First-principles data

According to r2SCAN, K5As3O10 [P212121] has a formation energy relative to the convex hull of 0.0 meV per atom, a cohesive energy (E$_{coh}$) of 4.09 eV atom⁻¹ and a mass density of 3.16 g/cm^3.
At the r2SCAN level, Ti$_{2}$CoIr$_{2}$PdAl$_{2}$ [P-4m2] shows a mean Bader atomic volume of titanium of 8.9 Å³, a mean Bader atomic volume of cobalt of 14.4 Å³, a mean Bader atomic volume of iridium of 25.2 Å³, a mean Bader atomic volume of palladium of 18.2 Å³ and a mean Bader atomic volume of aluminum of 5.8 Å³.
At the r2SCAN level, Ba$_{4}$Al$_{3}$Ge$_{5}$ [P-6m2] shows an ε$_{1}$ at 633 nm of 8.2 and an ε″(633 nm) of 12.
According to r2SCAN, TbOs2Si2 [I4/mmm] has a mean Bader atomic volume of terbium of 15.9 Å³, a mean Bader atomic volume of osmium of 21.6 Å³ and a mean Bader atomic volume of silicon of 12.2 Å³.
At the r2SCAN+rVV10 level, AgSe6I2 [P-1] shows a V$_{zz}$(Ag) of -1.23 ×10²¹ V/m², an EFG asymmetry (Ag) of 0.61, a V$_{zz}$(I) of 31.8 ×10²¹ V/m², an EFG asymmetry (I) of 0.28, an abs(C$_{Q}$) for I of 529 MHz and a highest nuclear quadrupole resonance frequency of iodine of 156 MHz.
At the r2SCAN+rVV10 level, IrWSe$_{4}$ [Cm] shows a ΔE$_{f}$ of -0.41 eV atom⁻¹.
At the r2SCAN level, Ba2MgAu4Ga3 [P-4m2] shows a mean Bader atomic volume of barium of 26.0 Å³, a mean Bader atomic volume of magnesium of 7.6 Å³, a mean Bader atomic volume of gold of 29.9 Å³ and a mean Bader atomic volume of gallium of 18.0 Å³.
According to r2SCAN, Y$_{3}$CuGeSe$_{7}$ [P6$_{3}$] has a V$_{zz}$(Y) of -5.06 ×10²¹ V/m², an EFG asymmetry (Y) of 0.62, a V$_{zz}$(Cu) of 7.95 ×10²¹ V/m², an EFG asymmetry (Cu) of 0.00, an abs(C$_{Q}$) for Cu of 42.3 MHz and a highest nuclear quadrupole resonance frequency of copper of 21.2 MHz.